formula, symmetry, functional, DOS near EF (about ±0.4 eV) [states/eV per atom], near-EF spin polarization [%], max. atomic spin moment ms [μ_B]
tetragonal V2Fe4Ni3Pt3, "I4/mmm, tetragonal", optPBE-vdW, 0.868, -9.16, 2.606